Simulation summary

Q: What does r²SCAN give for a dilute Ta solute in Fe6Ge5 (C2/m) (remark: it replaces Fe; with a chemical potential of -0.1 eV for the replaced atom)?
A: The solution energy referenced to the solute's elemental chemical potential is -0.40 eV.

Task: estimate the r²SCAN with HSE06 band edges result for F substituting for O in double perovskite Ba2InNbO6 (remark: further charges may be stable).
Answer: no. of unpaired electrons for defect charge +1 0.00 and no. of unpaired electrons for defect charge 0 1

Task: estimate the r²SCAN+rVV10 result for the (10-17) facet of tin selenide (SnSe2) (R-3m, #166) (top layer Se, then Sn, from the bulk band edges).
Answer: E_vac − E_CBM 5.62 eV
In experiments on SnSe2 (P-3m1), the electron affinity is 5.18 eV (n-type).

Q: What does r²SCAN give for a Nb7Ni6 μ phase(10-11) slab (top layer Nb, then 2 Ni)?
A: The E_vac − EF is 4.00 eV.

Q: What does HSE06 give for Li on Si's site in NaLi3SiO4 (I41/a) (remark: further charges may be stable)?
A: The transition level (1-/3-) above Ev is 3.53 eV and the transition level (1-/3-) below Ec is 2.95 eV.

Q: What does RPA+ on HSE06's orbitals give for Mn(i) migration in ordered zinc-blende SiGe (q=0, unpaired electrons: 3)?
A: The Em (3D) is 0.58 eV.

Q: What does r²SCAN give for Li substituting for Be complexed with an O-site vacancy in wurtzite BeO (remark: some electrons of Li_Be–v_O(-4) may be the host's own; Li_Be–v_O(-4) has rearranged away from the named sites; Li_Be–v_O(-4) may not be converged; v_O(-3) has rearranged away from the named sites)?
A: The association energy (Li(Be) (q = -1) + V(O) (q = -3) → (Li(Be)-V(O)) (q = -4), isolated defects minus complex) is -1.30 eV.

Q: What does r²SCAN give for a perovskite BiRhO3(100) slab (top layer 2 O, then Bi)?
A: The γ_surf is 1.04 J m⁻².